Computed values

trigonal HfZrGeO6 in No. 156
functional: PBEsol
calculated band gap: 2.00 eV